trigonal AlGa3P3Sb (space group P3m1) by GFN1-xTB (tight binding) → B_0 65 GPa
PtSn3S8 (space group R-3m) by GAM → CBM effective mass 0.53 m0
monoclinic CdSbP (space group C2) by hybrid DFT (HSE06) → calculated E_g (direct) 1.356 eV
tetragonal GeSiS4 (space group I-4) by DFT (LDA) → calculated E_g (direct) 2.490 eV
tetragonal Cs2MoF5 (space group P4/mmm), (001)-plane biaxial strain: +0.75% by hybrid DFT (HSE06) (remark: not the ground state) → cell length a 6.807 angstrom, c lattice constant 4.161 angstrom, ρ 3.934 g/cc, mean nearest-neighbour distance 2.333 angstrom, min. F–1NN distance 2.036 angstrom, distance from F to its farthest first-shell neighbor 2.081 angstrom
Cu2CdSiS2Te2 (space group Fmm2), at 2 GPa by hybrid DFT (HSE06) → V/N 22.9 Å3/atom
tetragonal AgZnVO4 (space group I-4), (100)-plane biaxial strain: +1.6% by DFT (PBEsol) → V/N 15.1 Å3/atom
rhombohedral CdLa2SiO6 (space group R-3) by DFT (r2SCAN) → calculated band gap 4.44 eV
tetragonal TiSiC2 (space group P-4m2) by DFT (r2SCAN) → calculated E_g (direct) 0.523 eV
Cs2AgCl (space group P4/mmm) by DFT (PBEsol) → Debye temperature derived from elastic moduli 137.3 K
monoclinic CdHg3SSeTe2 (space group Cm) by DFT (PBEsol) → B_0 47 GPa
monoclinic ZrW2S5Se (space group Cm), external pressure of 6 GPa by HSE12 → calculated band gap 0.00 eV
tetragonal Al2B3N5 (space group I-4m2), external pressure of 2 GPa by DFT (r2SCAN) → calculated E_g (direct) 3.881 eV
tetragonal Ca10CuAg (space group I4/mmm) by DFT (PBEsol) → V/N 34.1 Å3/atom
Ti4W (space group I4/m) by SevenNet-l3i5 (machine-learned potential) → B_0 143 GPa
rhombohedral MgTi2C (space group R3m) by DFT (PBEsol) → lowest zone-center optical phonon frequency (negative if imaginary) 114.3 cm^-1, basal-plane ρ_e-ph at room temperature 19.11 uOhm cm, c-axis resistivity due to electron-phonon scattering at room temperature 45.54 uOhm cm, λ_ep 0.247, mean free path l_e of conduction electrons at room temperature 7.196 nm